DFT results

Within WC, a neutral In vacancy (site 2 of 3) in In3GaO6 (R3) (40-atom cell, from the pure elements) (remark: doubtful: it includes the strain energy of another functional's geometry) is found to have a formation energy of 8.65 eV.
Within r2SCAN, the neutral point defect H_i in Hf4CN3 (Pm-3m, #221) (32-atom cell, from the pure elements) is found to have a formation energy of 1.66 eV.
The neutral point defect Li_i in w-indium(III) nitride (36-atom cell, N-rich) was studied in revPBE+D3(BJ) (remark: doubtful: it includes the strain energy of another functional's geometry), where its formation energy equals -0.22 eV.
The neutral point defect v_Ti in Cu2CdTiS4 (I-42m, #121) (32-atom cell, from the pure elements) was studied in PBEsol, where its formation energy equals 6.16 eV.
Within r2SCAN, a neutral H interstitial in GeSi2N4 (I-42d) (28-atom cell, from the pure elements) (remark: doubtful: it includes the strain energy of another functional's geometry) is found to have a formation energy of 2.55 eV.
Within PBE, the neutral point defect Ga_Au in Au4Al5Ga3 (P-43m, #215) (24-atom cell, from the pure elements) is found to have a formation energy of 1.20 eV.
The neutral point defect v_W in tetragonal tungsten disilicide (I4/mmm, #139) (27-atom cell, Si-rich) was studied in PBEsol, where its formation energy equals 2.05 eV.
Within r2SCAN, the neutral point defect Li_i in alpha-gallium(III) oxide (40-atom cell, O-rich) is found to have a formation energy of 1.22 eV.
A neutral Si vacancy (next to 4 Ge) in GeSiCSn (Pm) (24-atom cell, from the pure elements) was studied in PBE, where its formation energy equals 0.34 eV.
A neutral H interstitial in SnGe4 (C2/m) (30-atom cell, Ge-rich) was studied in r2SCAN+D3(BJ)-ATM (remark: doubtful: it includes the strain energy of another functional's geometry), where its formation energy equals 1.51 eV.
Within MACE-MPA-0 (machine-learned potential), a neutral Se vacancy (3-fold site) in Nb4VSe8 (P63/mmc) (26-atom cell, from the pure elements) is found to have a formation energy of 2.94 eV.
The neutral point defect v_Co in L12-ordered CoPd3 (32-atom cell, Co-rich) was studied in SCAN (remark: doubtful: it includes the strain energy of another functional's geometry), where its formation energy equals -1.48 eV.
Within PET-OMat-S (machine-learned potential), the neutral point defect v_Cu in YCu3Te3 (R-3, #148) (28-atom cell, from the pure elements) is found to have a formation energy of -0.20 eV.
A neutral Mo-on-Nb antisite in NbMo2S3Se3 (P3m1) (36-atom cell, from the pure elements) was studied in LDA (remark: doubtful: it includes the strain energy of another functional's geometry), where its formation energy equals 0.48 eV.
The neutral point defect Ge_Be (5-fold site) in CaBe2Ge2 (P4/nmm, #129) (30-atom cell, from the pure elements) was studied in MACE-MPA-0 (machine-learned potential), where its formation energy equals 1.04 eV.
Within BLYP, the neutral point defect v_Te (site 2 of 3) in SnGe3Te4 (Cm, #8) (24-atom cell, from the pure elements) (remark: doubtful: it includes the strain energy of another functional's geometry) is found to have a formation energy of 0.69 eV.
Within PBEsol, the neutral point defect v_In in alpha-copper indium diselenide (32-atom cell, from the pure elements) is found to have a formation energy of 2.33 eV.
The neutral point defect v_Sb (next to 1 Al and 3 Ga) in InGa3AlSb5 (Cm, #8) (30-atom cell, from the pure elements) was studied in r2SCAN (remark: doubtful: it includes the strain energy of another functional's geometry), where its formation energy equals 3.47 eV.
The neutral point defect Co_Si (10-fold site) in CoNiSi4 (R-3m, #166) (24-atom cell, from the pure elements) was studied in SevenNet-l3i5 (machine-learned potential), where its formation energy equals 0.45 eV.
Within PBE, the neutral point defect v_As in CuPt-ordered Ga2PAs (28-atom cell, from the pure elements) is found to have a formation energy of 2.12 eV.
Within PBEsol, the neutral point defect O_i in tantalum monocarbide (TaC) (I4/mmm, #139) (under -1.6% of biaxial strain in the (001) plane, 32-atom cell, C-rich) (remark: doubtful: it includes the strain energy of another functional's geometry) is found to have a formation energy of 2.02 eV.
The neutral point defect Li_Hg in LiHg2Bi (Fm-3m, #225) (32-atom cell, from the pure elements) was studied in PET-MAD-S 1.6 (machine-learned potential), where its formation energy equals -0.67 eV.
Within PET-OMat-S (machine-learned potential), the neutral point defect v_Ag in ReAg2Cl6 (R-3, #148) (36-atom cell, from the pure elements) (remark: doubtful: it includes the strain energy of another functional's geometry) is found to have a formation energy of 0.06 eV.
The neutral point defect v_Cs (10-fold site) in CsGaTe2 (C2/c, #15) (32-atom cell, from the pure elements) was studied in PBEsol, where its formation energy equals 2.94 eV.